Calculations on the reaction SbHCl(g) + e⁻ → SbH⁻(g) + Cl(g) with CCSD(T)//ωB97X-D3(BJ) (remark: not checked against measurements) yield a thermochemical threshold at 0 K of 1.83 eV.
Calculations on the gas-phase ion-pair formation e⁻ + PH2(SMe) → PH2⁺ + SMe⁻ + e⁻ with CCSD(T)//ωB97X-D3(BJ) (remark: not checked against measurements) yield a thermochemical threshold at 0 K of 10.67 eV.
With PBE0-D3(BJ)//ωB97X-D3(BJ), we obtain for the gas-phase dissociative ionization e⁻ + VO2 → VO + O⁺ + 2 e⁻ (remark: not checked against measurements) a thermochemical threshold at 0 K of 19.00 eV.
Calculations on the gas-phase DEA channel AlCl2(NSi2H6) + e⁻ → AlCl2⁻ + NSi2H6 with CCSD(T)//ωB97X-D3(BJ) (remark: not checked against measurements) yield a thermochemical threshold at 0 K of 2.54 eV.
Calculations on the gas-phase dissociative electron attachment e⁻ + CrOCl2 → CrCl2⁻ + O with ωB97M-V//ωB97X-D3(BJ) (remark: not checked against measurements; unsure, as CCSD(T) disagrees) yield a thermochemical threshold at 0 K of 1.84 eV.
Calculations on dissociative electron attachment to gas-phase CHI<sub>2</sub> yielding I⁻ and CHI with r²SCAN-D4//ωB97X-D3(BJ) (remark: not checked against measurements; a ground state's spin is unsure) yield a thermochemical threshold at 0 K of -0.26 eV.
Calculations on the gas-phase dissociative ionization e⁻ + Pd(acac)2 → Pd(acac) + acac⁺ (rearranged) + 2 e⁻ (acac: acetylacetonato) with ωB97M-V//ωB97X-D3(BJ) (remark: not checked against measurements) yield a thermochemical threshold at 0 K of 11.60 eV.
With CCSD(T)//ωB97X-D3(BJ), we obtain for gas-phase NH<sub>2</sub>⁺ formation via e⁻ + InH(NH<sub>2</sub>) → InH + NH<sub>2</sub>⁺ + 2e⁻ (remark: not checked against measurements) a thermochemical threshold at 0 K of 12.73 eV.
With PBE0-D3(BJ)//ωB97X-D3(BJ), we obtain for the gas-phase dissociative electron attachment e⁻ + Nb(OEt) → Nb + OEt⁻ (remark: not checked against measurements) a thermochemical threshold at 0 K of 2.55 eV.
Calculations on dissociative electron attachment to gas-phase TiH<sub>3</sub> yielding H⁻ and TiH<sub>2</sub> with PBE0-D3(BJ)//ωB97X-D3(BJ) (remark: not checked against measurements) yield a thermochemical threshold at 0 K of 1.83 eV.
Calculations on the gas-phase ion-pair formation e⁻ + Ge(OH)4 → Ge(OH)3⁺ + OH⁻ + e⁻ with ωB97M-V//ωB97X-D3(BJ) (remark: not checked against measurements) yield a thermochemical threshold at 0 K of 10.40 eV.
Calculations on the gas-phase dissociative ionization e⁻ + Ge(OH)(dmamp) → Ge(OH)⁺ + dmamp + 2 e⁻ (dmamp: 1-dimethylamino-2-methyl-2-propoxo) with r²SCAN-D4//ωB97X-D3(BJ) (remark: not checked against measurements) yield a thermochemical threshold at 0 K of 11.15 eV.
With PBE0-D3(BJ)//ωB97X-D3(BJ), we obtain for the gas-phase EI fragmentation ZrClI + e⁻ → [ZrCl]⁺ + I + 2e⁻ (remark: not checked against measurements) a thermochemical threshold at 0 K of 10.48 eV.
With PBE0-D3(BJ)//ωB97X-D3(BJ), we obtain for dissociative electron attachment to gas-phase TaCl<sub>2</sub>(NH<sub>2</sub>) yielding Cl⁻ and TaCl(NH<sub>2</sub>) (remark: not checked against measurements; a ground state's spin is unsure) a thermochemical threshold at 0 K of 1.43 eV.
Calculations on the gas-phase reaction e + CCl<sub>2</sub>Br → CCl<sub>2</sub> + Br⁺ + 2e with r²SCAN-D4//ωB97X-D3(BJ) (remark: not checked against measurements) yield a thermochemical threshold at 0 K of 14.26 eV.
With CCSD(T)//ωB97X-D3(BJ), we obtain for the gas-phase dissociative electron attachment e⁻ + RhF4 → RhF3 + F⁻ (remark: not checked against measurements) a thermochemical threshold at 0 K of -0.66 eV.
With B2GP-PLYP-D3(BJ)//ωB97X-D3(BJ), we obtain for dissociative ionization of gaseous Mo(CF<sub>3</sub>)Cl<sub>5</sub> by electron impact to give rearranged Mo(CF<sub>3</sub>)Cl<sub>4</sub>⁺, neutral Cl and 2 outgoing electrons (remark: not checked against measurements) a thermochemical threshold at 0 K of 10.29 eV.
With B2GP-PLYP-D3(BJ)//ωB97X-D3(BJ), we obtain for the gas-phase EI fragmentation BBr<sub>3</sub>(CO) + e⁻ → [BBr<sub>2</sub>(CO)]⁺ + Br + 2e⁻ (remark: not checked against measurements) a thermochemical threshold at 0 K of 10.49 eV.
With CCSD(T)//ωB97X-D3(BJ), we obtain for the gas-phase ion-pair formation e⁻ + ZrCl(OEt) → Zr(OEt)⁺ + Cl⁻ + e⁻ (remark: not checked against measurements; a ground state's spin is unsure) a thermochemical threshold at 0 K of 7.52 eV.
With B2GP-PLYP-D3(BJ)//ωB97X-D3(BJ), we obtain for the I⁻ + RuI(CO)⁺ ion-pair channel of gas-phase RuI<sub>2</sub>(CO) under electron impact (remark: not checked against measurements) a thermochemical threshold at 0 K of 7.69 eV.
Calculations on dissociative electron attachment to gas-phase InH<sub>3</sub>(AsH<sub>3</sub>) producing InH<sub>3</sub>⁻ and AsH<sub>3</sub> with PBE0-D3(BJ)//ωB97X-D3(BJ) (remark: not checked against measurements) yield a thermochemical threshold at 0 K of -0.24 eV.
With ωB97M-V//ωB97X-D3(BJ), we obtain for the gas-phase ion-pair formation e⁻ + AlH3(py) → AlH3⁻ + pyridine⁺ + e⁻ (py: pyridine) (remark: not checked against measurements) a thermochemical threshold at 0 K of 10.10 eV.
With ωB97M-V//ωB97X-D3(BJ), we obtain for the gas-phase EI fragmentation BCl<sub>2</sub>Br + e⁻ → [BClBr]⁺ + Cl + 2e⁻ (remark: not checked against measurements) a thermochemical threshold at 0 K of 12.25 eV.
Calculations on the gas-phase dissociative electron attachment e⁻ + HfOI2 → HfOI + I⁻ with ωB97M-V//ωB97X-D3(BJ) (remark: not checked against measurements) yield a thermochemical threshold at 0 K of 0.65 eV.